DFT results

Q: What does DFT (PBEsol) give for ferroelectric orthorhombic ZrO2 (-1% biaxial strain in the (100) plane)?
A: The effective mass of electrons is 1.21 m_e.